| crystal | symmetry | theory | cell volume per atom [Å^3/atom] |
|---|---|---|---|
| KSr2Cu | P-3m1, No. 164 | PBEsol | 44 |
| GaSnSbO6 | Cm, No. 8 | HSE06 | 12 |
| sodium hydroselenide | P2_1/m, No. 11 | r2SCAN+rVV10 | 19 |
| lithium metahafnate | C2/c, No. 15 | r²SCAN | 10 |